| Compound | Case | Theory | Remark | Result |
|---|---|---|---|---|
| clean (100)-oriented TiN surface | N atom (in C12H29N3Ta; bonded to 2 C and Ta, and to Ti of the surface) of the adsorbed product of the step Ta(NtBu)(NEt2)3 → Ta(NtBu)(NEt2)2* + NEt2*, coverage = 0.86/nm2 | PBEsol ΔSCF on r2SCAN+rVV10 geometries | not checked against measurements; the product may have lower forms; the hole is probably overscreened in this small cell | core-level N 1s binding-energy shift (relative to N bonded to 2 C and Ta in gaseous Ta(NtBu)(NEt2)3, after adding the adsorbate-free surface's work function) -0.83 eV |
| α-cristobalite SiO2(101) with 4.9 single silanols per nm² | N atom (in CH5InN; bonded to 2 H and In; accepting an H bond from O) of the adsorbed product of the step O-InMe2* + NH3 → O-InMe(NH2)* + CH4 (earlier: InMe3 binds at O-H and loses Me as CH4), coverage 0.61 per nm² | HSE06 ΔSCF on r2SCAN+rVV10 geometries | not checked against measurements; the product may have lower forms | core-level N 1s binding-energy shift (relative to N bonded to 3 H in gaseous NH3) -1.15 eV |
| GaN (gallium mononitride) | Cd_{Ga}, charge -1, atom: N with 3 Ga at 1.89 to 1.90 Å and 1 Cd at 2.18 Å, 2.2 Å from the defect | HSE06 ΔSCF on r2SCAN geometries | such values missed their lab check | core-level N 1s binding-energy shift (relative to the perfect crystal) -1.03 eV |
| h-boron nitride | C_{B}, at the measured lattice, charge -1, atom: N with 2 B at 1.43 Å and 1 C at 1.49 Å, 1.5 Å from the defect | r2SCAN ΔSCF | such values missed their lab check | core-level N 1s binding-energy shift (relative to the perfect crystal) -1.12 eV; initial-state part of the N 1s shift (relative to the perfect crystal) -0.79 eV; final-state (screening) part of the N 1s shift (relative to the perfect crystal) -0.33 eV |
| NiSi(010) (clean surface, Pnma indexing, b = shortest axis) | N atom (bonded to C and Ta) of intact adsorbed Ta(NtBu)(NEt2)3, coverage = 0.44/nm2 | r2SCAN ΔSCF on r2SCAN+rVV10 geometries | not checked against measurements; the thin slab distorts; the surface is metastable, as it has a lower form; a charge-transfer final state, so the main line may lie higher | core-level N 1s binding-energy shift (relative to N bonded to C and Ta in gaseous Ta(NtBu)(NEt2)3, after adding the adsorbate-free surface's work function) 0.35 eV; final-state (screening) part of the N 1s shift (relative to N bonded to C and Ta in gaseous Ta(NtBu)(NEt2)3, after adding the adsorbate-free surface's work function) -1.56 eV |
| amorphous Al2O3 with 7.2 OH groups/nm² | N atom (in C11H24N3Zr; bonded to 2 C and Zr; accepting an H bond from O; one of 2 alike) of reacted ZrCp(NMe2)3 (turned into C11H24N3Zr (with H from the slab, on O)), coverage = 0.45/nm2 | HSE06 ΔSCF on r2SCAN+rVV10 geometries | not checked against measurements; one small patch, and a learned potential made the glass; the surface is metastable, as it has a lower form; other products may be lower | core-level N 1s binding-energy shift (relative to N bonded to 2 C and Zr in gaseous ZrCp(NMe2)3, a mean over 3 such atoms) 0.16 eV |
| monoclinic ZrO2(010) sandwiched between TiN(001) electrodes with an excess of 5.5 O atoms/nm² | N atom (bonded to 1 N at 1.34 Å and 3 Ti at 2.03 to 2.08 Å; 2.5 Å from the defect's centre; 0.4 Å into the electrode from the electrode's outer plane) at interstitial F (2.4 Å into the electrode from the electrode's outer plane) in a stack | LAK ΔSCF on r2SCAN geometries | atoms' shifts narrowly missed their lab check; one small model of the interface; includes a wider rearrangement of the stack; atoms move off their sites | core-level N 1s binding-energy shift (relative to the same atom without the defect) 0.77 eV |
| amorphous InGaZnO4 with 6.9 OH per nm² | N atom (in C6H17HfN2O; bonded to 2 C and Hf) of the adsorbed product of the step O-Hf(NEtMe)3* + H2O → O-Hf(NEtMe)2(OH)* + HNEtMe (earlier: Hf(NEtMe)4 binds at O-H and loses NEtMe as HNEtMe), coverage 0.86 per nm² | r2SCAN ΔSCF on r2SCAN+rVV10 geometries | not checked against measurements; one small patch, and a learned potential made the glass; the surface is metastable, as it has a lower form; the product may have lower forms | core-level N 1s binding-energy shift (relative to N bonded to 2 C and Hf in gaseous Hf(NEtMe)4) -1.00 eV; initial-state part of the N 1s shift (relative to N bonded to 2 C and Hf in gaseous Hf(NEtMe)4) -0.26 eV; final-state (screening) part of the N 1s shift (relative to N bonded to 2 C and Hf in gaseous Hf(NEtMe)4) -0.74 eV |
| zircon-type ZrSiO4 | nearest-neighbor N_{O}–P_{Si} pair, charge 0, atom: N with 1 P at 1.56 Å and 2 Zr at 2.12 to 2.23 Å, part of the defect | r2SCAN ΔSCF | such values missed their lab check | core-level N 1s binding-energy shift (relative to N on O's site at charge -1) 1.18 eV; initial-state part of the N 1s shift (relative to N on O's site at charge -1) 1.00 eV; final-state (screening) part of the N 1s shift (relative to N on O's site at charge -1) 0.18 eV |
| bare Cu(111) surface | N atom (bonded to C and Mo) of intact adsorbed Mo(NtBu)2(NMe2)2, coverage = 0.67/nm2 | r2SCAN ΔSCF on r2SCAN+rVV10 geometries | not checked against measurements; a charge-transfer final state, so the main line may lie higher | core-level N 1s binding-energy shift (relative to N bonded to C and Mo in gaseous Mo(NtBu)2(NMe2)2, after adding the adsorbate-free surface's work function) 0.02 eV; final-state (screening) part of the N 1s shift (relative to N bonded to C and Mo in gaseous Mo(NtBu)2(NMe2)2, after adding the adsorbate-free surface's work function) -2.17 eV |
| Ir(111), with a quarter layer of O in fcc hollows (2×2) | N atom (bonded to 2 C and Ta; N-C 1.40 to 1.46 Å, N-Ta 2.07 Å; one of 3 alike) of intact adsorbed Ta(NMe2)5, coverage 0.98 per nm² | RPBE ΔSCF on r2SCAN+rVV10 geometries | not checked against measurements; at best metastable, as a reacted form is lower | core-level N 1s binding-energy shift (relative to N bonded to 2 C and Ta in gaseous Ta(NMe2)5, a mean over 3 such atoms, after adding the adsorbate-free surface's work function) 0.36 eV |
| β-Si3N4(10-10) (4.5 NH2/nm², 4.5 NH/nm²) | N atom (bonded to 2 C and Hf; one of 4 alike) of intact adsorbed Hf(NMe2)4, coverage = 0.76/nm2 | HSE06 ΔSCF on r2SCAN+rVV10 geometries | not checked against measurements | core-level N 1s binding-energy shift (relative to N bonded to 2 C and Hf in gaseous Hf(NMe2)4) -2.14 eV |